Computed values

An O atom (bonded to 4 Zn; 2.90 Å from the defect) at interstitial H (charge -1; as H on metal; nearest metals Zn at 1.6 Å, Zn at 1.9 Å, Zn at 2.1 Å, Zn at 3.0 Å and Zn at 3.1 Å) in non-crystalline In-Zn oxide of metal composition In:Zn = 1:5 was studied in LAK on r2SCAN geometries (remark: such values missed their lab check; a learned potential made the glass; usually not the lowest form at this charge), where its oxygen-17 quadrupolar coupling C_Q equals -1.81 MHz.
one additional H atom incorporated in an amorphous Ta$_{4}$N matrix (before zero-point correction, for one supercell, atom in its lowest-energy position 1.92 Å, 1.99 Å and 2.00 Å from three nearby Ta atoms) was studied in PBEsol on rescaled r2SCAN geometries (remark: not checked against measurements; a learned potential made the glass), where its E$_{sol}$ (most stable site, per atom, vs. H$_{2}$ gas) equals -0.68 eV.
the aqueous H$_{2}$O$_{2}$ etch step on an oxidized Ta nitride surface (cluster TaO(OH)$_{2}$-NHTaO(OH)$_{2}$, Ta-N bond broken, O-O bond kept) (3 additional explicit H₂O, etchant at 1 mol L⁻¹, path starting with binding of the new group at the metal center) was studied in LC-ωPBE-D3(BJ)/SMD//B3LYP-D4 (remark: this method missed its lab check; the change with temperature is unreliable; the metal has fewer neighbors than in many solids, so may react far more easily than its film; the metal may hold too few waters; ωB97M-V's barriers on metals are below measured ones; forms with a further bridge, which can be much lower, were left out), where its lg(k/s⁻¹) per bond from Eyring theory at 80 °C and c(etchant) = 1 mol/L equals 6.3.
The etch step F(g) → F (on its neighbour Si), with none of the surface's bonds parted (the first reaction of F• near the Si-Si dimer bond of (*Si)2(*SiI)SiI) on (2×1) Si(100) with I on every dimer atom, one each (1.18 nm² supercell) was studied in r2SCAN+rVV10 (remark: includes the strain of a crowded layer; its electronic state is in doubt), where its r(Si–F) for the newly formed bond, product equals 1.67 Å.
the aqueous reaction Si(OH)$_{2}$F-NHSiH$_{3}$ + F⁻ + NH$_{4}$⁺ (Si–N cleavage, silicon nitride cluster model) (3 additional explicit water molecules, 1 M preassociated etchant, associative pathway) was studied in r2SCAN-D4/SMD//B3LYP-D4 (remark: this method missed its lab check), where its G$_{rel}$ of the reactant complex (RC) at 25 °C, with the infinitely separated reactants set to zero equals 3.3 kJ/mol, its Gibbs free energy of the first transition state (Si-F bond formation) relative to the separated reactants at 25 °C equals 21.6 kJ/mol, its Gibbs free energy of the first intermediate (adduct) relative to the separated reactants at 25 °C equals -1.5 kJ/mol, its Gibbs free energy of the second transition state (H transfer) relative to the separated reactants at 25 °C equals 16.6 kJ/mol, its ΔG of the second intermediate vs. separated reactants (adduct, 25 °C) equals 8.3 kJ/mol and its G(TS3, Si-N breaking + H transfer) − G(separated reactants) at 25 °C equals 5.5 kJ/mol.
a single Co adatom on V(110) was studied in RPBE (remark: the same calculation in r2SCAN+rVV10 missed its lab check on metal adatoms; functionals disagree on its spin; the slab's magnetism may be an artefact), where its ΔE$_{ads}$ from the free atom (negative = exothermic) equals -4.274 eV.
Sn$_{\mathrm{Ge}}$–N$_{\mathrm{Ge}}$ in Ge (germanium) (M$_{tot}$ = 1 μ_B at q = 0, M$_{tot}$ = 0 μ_B at q = -1) was studied in r²SCAN (remark: one vibration describes it poorly; such values missed their lab check), where its effective phonon energy ħΩ in charge state 0, along the 0/-1 configuration coordinate equals 23 meV, its Huang–Rhys factor on the q = -1 potential energy surface, starting from the q = 0 structure equals 1.5 and its effective phonon energy ħΩ in charge state -1, along the 0/-1 configuration coordinate equals 15 meV.
Within RPBE//rev-vdW-DF2, RhCl(CO)2 adsorbed on Al/Rh-terminated RhAl(110) precovered with 5.9 CH3 per nm² (1.01 nm² cell) (remark: the same calculation in rev-vdW-DF2 missed its lab check on clean surfaces; it may split as it lands) is found to have an E$_{ads}$ (negative if bound) of -0.69 eV.
Within r2SCAN with a full core hole, an O atom (neighbours Ga at 1.83 Å (which has 4 O), Zn at 1.97 Å (4 O), Zn at 2.03 Å (5 O)) in amorphous Ga-Zn oxide (Ga:Zn = 1:1) (defect-free, quenched sample 8, rearranged to a lower form, 1 eV broadening, energy scale calibrated to ZnO's measured peak) (remark: such values missed their lab check; a learned potential made the glass) is found to have a photon energy at which the O K-edge absorption cross section first reaches 0.25 Mb of 531.66 eV, an O K-edge XAS centroid (528–548 eV) of 538.43 eV, an energy of the 1st of 4 peaks in the oxygen K-edge X-ray absorption spectrum of 533.7 eV, an O K-edge absorption peak energy (2nd of 4 peaks) of 536.0 eV, an O K-edge absorption peak energy (3rd of 4 peaks) of 538.6 eV and an O K-edge XANES peak energy (peak 4 of 4) of 541.0 eV.
Within r2SCAN ΔSCF on r2SCAN+rVV10 geometries, a surface Hf atom (bonded to 5 O and F, and to Cl of the adsorbate; 3.4 Å below the adsorbate-free surface's top heavy atom) beside intact adsorbed TaCl5 on amorphous HfO2 with 6.7 F per nm² (coverage 0.84 per nm²) (remark: its lab check passed, but had no case like this; one small patch, and a learned potential made the glass; the surface is metastable, as it has a lower form; less sure for a transition metal in a compound) is found to have a Hf 4f7/2 core-level shift with respect to the substrate line of 0.55 eV, a Hf 4f7/2 XPS shift due to initial-state effects, measured from the substrate's own peak of 0.55 eV and a Hf 4f7/2 core-level shift from the substrate line (final-state part only) of 0.00 eV.
Within rev-vdW-DF2, the band of the C-C stretch of CH2 bonded to C and N (2 modes per cell) at the reacting site after the step O-H* + SiMe3(NC4H8) → O-SiMe2(NC4H8)* + CH4 on α-cristobalite SiO2(101) with 4.9 single silanols per nm² (1.6 nm² cell) (remark: not checked against measurements; the product may have lower forms) is found to have an out-of-plane IR intensity per cell of 37 km/mol.
Within r2SCAN on r2SCAN+rVV10 geometries, a surface In atom (bonded to 6 O; 1.7 Å below the adsorbate-free surface's top heavy atom) beside reacted HCl (split into Cl (on In) and H (on O)) on bixbyite (Ia-3) In$_{2}$O$_{3}$ with a hydroxylated (111) face carrying bridging OH at an areal density of 3.4 nm⁻² (adsorbed at a surface density of 0.56 × 10¹⁴ per cm²) (remark: other products may be lower) is found to have a ground-state Bader charge of In of 1.93 e and a Bader charge on core-ionised In, counting the hole's positive charge of 2.36 e.
SiH2CH3 adsorbed on Si-terminated MnP-type RhSi(011) (axes b < a < c) precovered with 4.4 CH2CHCH2 per nm² (supercell area of 1.58 nm²) was studied in r2SCAN+rVV10//rev-vdW-DF2 (remark: the same calculation in rev-vdW-DF2 missed its lab check on clean surfaces), where its formation energy E$_{f}$ with respect to gaseous CH$_{4}$, SiH$_{4}$ and H$_{2}$ equals -0.23 eV and its change in E$_{ads}$ with respect to the pristine surface (positive = less strongly bound) equals 0.91 eV.
Within RPBE//r2SCAN+rVV10, the reaction HCl(g) → HCl(surface, split or whole) on non-crystalline Si$_{2}$N$_{2}$O with surface densities of 1.7 NH$_{2}$, 3.4 OH and 3.4 NH per nm², after adsorbing 6.8 HCl per nm² (1.18 nm² supercell) (remark: not checked against measurements; a rebuilt layer, which a real surface needn't reach; its edge-sharing tetrahedra may be unusually reactive; one patch of a glass that a learned potential made; the starting surface has a lower form) is found to have a mean reaction energy between zero coverage and this coverage of -0.65 eV and an average reaction energy from 5.1 per nm² to this coverage of -0.27 eV.
Br-doped Σ3 (112)[1$\bar{1}$0] symmetric tilt grain boundary in bcc Mo (0.73 nm² per solute atom) was studied in GGA-PBEsol (remark: only its sign in r2SCAN was checked against measurements), where its Rice-Wang change in cleavage work per impurity atom (negative when embrittling), impurity at its minimum-energy site on either cleaved surface equals -5.44 eV.
An O atom (bonded to 1 In and 2 Ga; 3.05 Å from the defect) at an O vacancy holding one H (charge +1; as H on metal; the missing O was bonded to 3 Ga; nearest metals Ga at 1.9 Å, Ga at 1.9 Å, Ga at 2.6 Å, In at 3.2 Å and Ga at 3.3 Å) in non-crystalline In-Ga oxide of metal composition In:Ga = 1:2 was studied in r²SCAN (remark: not checked against measurements; a learned potential made the glass; without the cell's charged background, about 0.2 eV higher per unit of positive charge; with the core hole its sign may differ), where its initial-state O 1s core-level binding energy shift relative to the O average in the defect-free film equals -0.08 eV and its change in the atom's initial-state O 1s binding energy on introducing the defect equals -0.13 eV.
Within r²SCAN, a Ga atom (bonded to 4 O; 3.02 Å from the defect) at an O vacancy with one H 2.2 Å away (charge -1; as H on metal; the missing O was bonded to 2 Ga and 1 Zn; the metals nearest to the vacant site are Ga at 1.4 Å, Ga at 1.6 Å, Zn at 2.4 Å, Ga at 2.7 Å and Zn at 3.1 Å) in amorphous Ga-Zn oxide (Ga:Zn = 5:1) (remark: such values missed their lab check; a learned potential made the glass; metals trap two of the electrons) is found to have a C_Q(⁷¹Ga) of -6.4 MHz and an electric field gradient asymmetry parameter of 0.64.
The reaction O-H* + CoCp(CO)2 → O-Co(CO)2* + CpH (first ligand exchange) on hydroxylated α-Al2O3(0001), with 15.3 bridging OH per nm² (1.37 nm² cell) was studied in r2SCAN+rVV10, where its Bader partial charge of the reacting hydrogen atom at the transition state equals 0.35 e and its Bader partial charge of the reacting cobalt atom at the transition state equals 0.83 e.
Within r²SCAN, Si$_{\mathrm{C}}$–Al$_{\mathrm{Si}}$ in 4H-carborundum (most favourable atomic arrangement for each defect charge) (remark: not checked against measurements) is found to have a lowest principal value of the force dipole tensor at defect charge q = +1, Fermi level at the top of the valence band (positive when it dilates the crystal) of 0.3 eV, an intermediate principal value of the elastic dipole tensor (positive = expansive) for charge state +1, Fermi level at the VBM of 32.7 eV and a largest principal value of the elastic dipole tensor in charge state +1 with the Fermi level at the VBM (positive for lattice expansion) of 32.7 eV.
Within rev-vdW-DF2, the reaction Hf(cyclo[CCHCHCHCH])(Cp)* → Hf(cyclo[CCHCHCHCH])* + (Cp)* on Hf/N-terminated HfN(100) (remark: this method missed its lab check; DFT didn't follow the whole path) is found to have an energy barrier for the surface reaction from the adsorbed initial state of 1.31 eV.
In in place of one Ti atom 5.1 Å below the Si/Ti-terminated Ti5Si3(0001) surface was studied in BEEF-vdW on rescaled rev-vdW-DF2 geometries (remark: the same calculation in rev-vdW-DF2 missed its lab check on pure metals), where its reaction energy of In-for-Ti substitution by InH$_{3}$ gas, with 3/2 H$_{2}$(g) and solid Ti as by-products equals -0.06 eV.
Si$_{\mathrm{N}}$–B$_{\mathrm{Si}}$ in beta-trisilicon tetranitride (space group No. 176) (3-coordinate N site, mean N–Si bond length 1.74 Å, spin-only moments 1 μB (charge -1) and 0 μB (charge -2), charge -1 in a higher-lying local minimum) was studied in DD-r2SCAN (remark: one charge is never the lowest (negative U); the same atoms are lower as another defect), where its double acceptor level (2-/-) above E$_{v}$ equals 4.23 eV and its double acceptor level (2-/-) below E$_{c}$ equals 2.72 eV.
Within r²SCAN, a Ga atom (with a share of the trapped electrons; neighbours O at 1.87, 1.92 and 1.93 Å; nearest metal Ga at 2.52 Å; 1.55 Å from the defect) at an O vacancy (charge 0; the missing O was bonded to 2 Ga and 1 Zn; nearest metals Ga at 1.5 Å, Ga at 1.6 Å, Zn at 2.4 Å, Zn at 3.1 Å and Ga at 3.2 Å) in non-crystalline Ga-Zn oxide of metal composition Ga:Zn = 2:1 (remark: such values missed their lab check; a learned potential made the glass) is found to have a C_Q(⁷¹Ga) of -17.5 MHz and an electric field gradient asymmetry parameter of 0.79.
Within r²SCAN, an O atom (bonded to 2 In and 1 Ga; 3.25 Å from the defect) at an O vacancy holding two H (charge +2; as one H on metal and a hydroxyl; the missing O was bonded to 1 In and 2 Ga; nearest metals Ga at 1.8 Å, Ga at 2.0 Å, In at 2.6 Å, In at 3.3 Å and In at 3.3 Å) in amorphous In-Ga oxide (In:Ga = 2:1) (remark: not checked against measurements; a learned potential made the glass; includes a lasting rearrangement of the glass; without the cell's charged background, about 0.2 eV higher per unit of positive charge; with the core hole its sign may differ) is found to have an initial-state O 1s core-level binding energy shift relative to the O average in the defect-free film of 0.30 eV and a change in the atom's initial-state O 1s binding energy on introducing the defect of 0.00 eV.